Simulation summary

Calculations on the Fe_In defect in bixbyite indium oxide (on the In site with 6 O neighbours at a mean 2.19 Å, net spin 4 μB at charge +1 and 5 μB at charge 0) with HSE06 + one-dimensional multiphonon theory (remark: other routes probably dominate; such values missed their lab check badly, and real capture can be far faster) yield an electron capture cross section by direct multiphonon emission at 300 K for the defect in charge state +1 of 1e-20 cm², an electron capture cross section by direct multiphonon emission at 150 K for the defect in charge state +1 of 8.5e-21 cm², an electron capture cross section by direct multiphonon emission at 450 K for the defect in charge state +1 of 1.3e-20 cm², an electron trapping coefficient at 300 K via direct multiphonon emission, trap charge state +1 prior to capture of 2.6e-13 cm³/s and an Eσ for electron capture near 300 K, initial charge state q = +1 of 0.02 eV.
With vdW-DF2, we obtain for trisilylamine adsorbed on bare TiN(100) (coverage 0.86 per nm², intact) (remark: at best metastable, as a reacted form is lower in r2SCAN+rVV10) a shortest bond length between an Si atom of the adsorbate and an N atom of the surface of 1.78 Å.
With transition-state theory with Eckart tunneling on PBE0-D3(BJ)//ωB97X-D3(BJ), we obtain for the gas-phase silylation Pt(acac)2 + SiH4 → Pt(SiH3)(acac) + Hacac (Hacac: acetylacetone (enol), acac: acetylacetonate) (remark: not checked against measurements; a far lower saddle may exist) a log10 rate constant (cm3 molecule-1 s-1, 100 °C, high-P limit) of -27.0, a log10 rate constant (cm3 molecule-1 s-1, 200 °C, high-P limit) of -23.8, a log10 rate constant (cm3 molecule-1 s-1, 300 °C, high-P limit) of -21.7 and a log10 rate constant (cm3 molecule-1 s-1, 400 °C, high-P limit) of -20.2.
With B2GP-PLYP-D3(BJ)//ωB97X-D3(BJ), we obtain for the reaction NbBr3(g) + e⁻ → NbBr2⁻(g) + Br(g) (remark: not checked against measurements; a ground state's spin is unsure) a thermochemical threshold Eth(0 K) of 2.16 eV.
Calculations on the aqueous equilibrium [Sb(OH)4]⁻ + C4H6O6 ⇌ [Sb(C4H3O6)(OH)]⁻ + 3 H2O (ligand, in any protonation state: L-tartrate) with PBE0-D3(BJ)/SMD//B3LYP-D4 with no outer waters (remark: not checked against measurements, and ωB97M-V/SMD's mean absolute error on binding constants is 8.1 log units) yield a common logarithm of the reaction equilibrium constant at 25 °C of 16.5.
Calculations on SiH3 adsorbate on the (101) surface of α-cristobalite SiO2 bearing 2.4 Me3SiO– and 2.4 OH groups per nm² (coverage 0.61 per nm², intact) with r2SCAN+rVV10 (remark: distant slab atoms move, so it may depend on the cell's size; one of several forms of this termination; at best metastable, as a reacted form is lower in r2SCAN+rVV10) yield a Q_Bader(adsorbate), net of 0.03 e, an E_vac(after adsorption) − E_vac(before adsorption) of 0.06 eV and an unsigned net spin moment of the adsorbate by Hirshfeld population analysis of 0.91 μB.
Calculations on a pair of neutral Pd and Os atoms in vacuum (lowest electronic state found, head-on collision, by centre-of-mass energy) with scalar-relativistic ωB97M-V (remark: not checked against measurements; lacks spin-orbit coupling, which matters here) yield a minimum approach distance at an energy of 1 eV of 1.936 Å, a minimum approach distance at an energy of 3 eV of 1.841 Å, a minimum approach distance at an energy of 10 eV of 1.656 Å, a minimum approach distance at an energy of 30 eV of 1.436 Å and a minimum approach distance at an energy of 100 eV of 1.185 Å.
With optB88-vdW//rev-vdW-DF2, we obtain for H2* → 2 H* on CH2CHCH2-precovered Mo(110) (2.7 CH2CHCH2/nm²) (1.12 nm² cell) (remark: the same calculation in rev-vdW-DF2 missed its lab check on clean surfaces' barriers) an activation energy from the adsorbed reactant of 0.02 eV, an Ea,rev (from separately adsorbed products) of 1.01 eV, a transition-state energy referenced to the vapor-phase reactant of -0.33 eV and a transition-state destabilisation relative to the clean surface, both energies referenced to the gas (positive = less stable) of -0.06 eV.
Calculations on a C atom (bonded to 3 H and N; one of 2 alike) of intact adsorbed 1,3-dimethylimidazol-2-ylidene on Cl–Si(100)(2×1) with one Si–Cl bond per dimer atom (coverage 0.85 per nm²) with HSE06 ΔSCF on r2SCAN+rVV10 geometries (remark: not checked against measurements; a bond of the surface opens) yield a core-level C 1s binding-energy shift (relative to C bonded to 3 H and N in gaseous IMe) of -0.34 eV.
Calculations on the Si_Hf-N_O complex in monoclinic hafnium oxide (No. 14) (charge 0, spin 1/2, on the O site with 4 Hf at a mean 2.20 Å, about C1 symmetry, nucleus: O with 3 Hf at 2.06 to 2.15 Å, 2.39 Å from the atom with the most spin) with r2SCAN on HSE06 geometries (remark: this charge is never the stable one) yield a quadrupolar coupling constant χ of oxygen-17 of -1.31 MHz and a local spin population from Voronoi analysis of 0.158 electrons.
With HSE, we obtain for Mn-substituted polar orthorhombic Hf0.5Zr0.5O2 with Mn on 3.12% of cation sites and 1.56% of the O sites vacant to compensate it (stress-free, one quasi-random Zr16Hf15MnO63 cell, single domain, axis 1 the long one and 3 along the polarization as counted from fluorite) (remark: not checked against measurements) a piezoelectric stress constant e33 of -1.16 C m⁻², a piezoelectric stress constant e31 of -1.72 C m⁻², a piezoelectric stress constant e32 of -1.52 C m⁻², a piezoelectric stress constant e15 of -0.28 C m⁻² and a piezoelectric stress constant e24 of 0.57 C m⁻².
With ωB97M-V/SMD//B3LYP-D4, we obtain for the second transition state in the aqueous cleavage of the Si-N bond of Si(NH2)(OH)2-NHSiH3 (a cluster model of silicon nitride) by water (3 further explicit waters, in pure water, associative path; at this point: H transfer) a Si–N(leaving group) Wiberg bond index of 0.52, an IAO net charge q(Si) of the central atom of 1.82 e and a charge of the departing N atom in the intrinsic atomic orbital basis of -1.04 e.